DFT results

Crystal  System  Theory  Bond length N-Ti (at the defect) [Å]
magnesium oxide  N–Ti defect pair (NO–TiMg), charge state 0, C_4v symmetry  RPBE at r2SCAN's lattice  1.890